First-principles data

[r²SCAN+rVV10 shifted to the HSE06 gap] hexagonal AuF3 (gold trifluoride) (P6_122, No. 178): onset of direct absorption at 1 per μm = 3.62 eV, computed onset above band gap = 0.08 eV, onset of direct absorption at 10 per μm = 3.66 eV, direct absorption at 589 nm = 0.00 per μm, efficiency of an ideal solar cell 0.5 μm thick by direct absorption = 0.8 %
[r²SCAN] TaV2N (C2/m): volume = 12.3 Å³ per atom
[r²SCAN shifted to the HSE06 gap] cubic TiSiO4 (titanium orthosilicate) (F-43m, No. 216): refractive index at long wavelengths = 1.55, electronic permittivity = 2.40, refractive index at 589 nm = 1.57, Abbe number = 33, onset of direct absorption at 1 per μm = 6.10 eV, computed onset above band gap = 0.24 eV
[r²SCAN] orthorhombic NbV2Si (Cmcm, No. 63): computed band gap = 0.00 eV
[r²SCAN+rVV10] monoclinic K2SbBr5 (C2, No. 5): energy above hull = 69 meV/atom, cohesive energy = 2.79 eV/atom, density = 3.09 g/cm³, formation energy with spin-orbit coupling = -1.278 eV/atom
[r²SCAN] orthorhombic Fe3Ni3Si2 (Pmmm, No. 47): field gradient Vzz (Si) = 0.83 ×10²¹ V/m², field gradient's asymmetry (Si) = 0.64
[r²SCAN] rhombohedral Na2TlIn6 (R-3m, No. 166): permittivity at 633 nm (ε1) = -26, permittivity at 633 nm (ε2) = 20
[r²SCAN+rVV10] Ca2NiZn (R3m): states at the Fermi level per eV per atom of its element (Ca 3d) = 0.44, states at the Fermi level per eV per atom of its element (Ni 3d) = 0.39, states at the Fermi level per eV per atom of its element (Zn 3d) = 0.010
[r²SCAN] hexagonal Sc3Ir3Ge2Si (P-62m, No. 189): shear modulus = 104 GPa, Young's modulus = 262 GPa, Poisson ratio = 0.26, density = 10.2 g/cm³, hydrostatic bulk modulus = 179 GPa, universal anisotropy index = 0.03
[r²SCAN] tetragonal Pd5PtAs (P4/mmm, No. 123): volume = 15.6 Å³ per atom
[r²SCAN] orthorhombic Ca4Ni3Zn (Pmm2, No. 25): elastic constant (C11) = 81.0 GPa, elastic constant (C12) = 26.5 GPa, elastic constant (C13) = 32.1 GPa, elastic constant (C22) = 68.2 GPa, elastic constant (C23) = 31.8 GPa, elastic constant (C33) = 56.8 GPa
[r²SCAN] orthorhombic Lu4Ni13C4 (Cmmm, No. 65): unscreened plasma energy of free electrons = 2.19 eV, least unscreened plasma energy over polarisations = 1.96 eV, lowest plasmon = 13.72 eV, plasmonic quality −ε1/ε2 at 633 nm = 0.04, sunlight absorbed by an opaque piece = 43 %, daylight through a 10 nm film = 27 %
[r²SCAN + SOC] cubic Sr2InTaO6 (Fm-3m, No. 225): valence split off energy = 0.018 eV, valence spin splitting = 0.00 meV, valence spin splitting coefficient α = 0.00 eV Å, conduction spin splitting = 0.00 meV, conduction spin splitting coefficient α = 0.00 eV Å
[HSE] triclinic C21H36O8 (P1, No. 1): computed band gap = 6.36 eV
[r²SCAN] orthorhombic MoCrB3 (Cmcm, No. 63): states at the Fermi level per eV per atom of its element (Mo 4d) = 0.65, states at the Fermi level per eV per atom of its element (Cr 3d) = 0.77, states at the Fermi level per eV per atom of its element (B 2p) = 0.079
[r²SCAN] trigonal MgAl2Si2 (P-3m1, No. 164): computed band gap = 0.00 eV